Simulation summary

BaLa₅Sb₂Te₄ [P4/mmm, no. 123] was studied in r²SCAN+rVV10, where its average surface energy γ_avg of the Wulff particle equals 0.52 J m⁻², its percentage area of the main crystallographic form in the equilibrium habit equals 62 %, its flatness of the equilibrium crystal shape equals 1.23, its Wulff shape elongation equals 1, its sphericity of the Wulff shape equals 0.80 and its formation energy at a particle size of 5 nm equals -1.608 eV atom⁻¹.

Within r²SCAN+D4, LuScC [R3m, no. 160] is found to have an average surface energy γ_avg of the Wulff particle of 1.26 J m⁻², a flatness of the equilibrium crystal shape of 1.28, a Wulff shape elongation of 1 and a formation energy at a particle size of 5 nm of -0.320 eV atom⁻¹.

Within r²SCAN, ZrSiSe [P4/nmm] is found to have an average surface energy γ_avg of the Wulff particle of 0.38 J m⁻², a percentage area of the main crystallographic form in the equilibrium habit of 81 %, a flatness of the equilibrium crystal shape of 8.72, a Wulff shape elongation of 1 and a sphericity of the Wulff shape of 0.48.

Within r²SCAN+rVV10, strontium orthoborate [R3̄c, no. 167] is found to have an average surface energy γ_avg of the Wulff particle of 1.01 J m⁻², a percentage area of the main crystallographic form in the equilibrium habit of 26 %, a flatness of the equilibrium crystal shape of 1.58, a Wulff shape elongation of 1, a sphericity of the Wulff shape of 0.92 and a formation energy at a particle size of 5 nm of -3.039 eV atom⁻¹.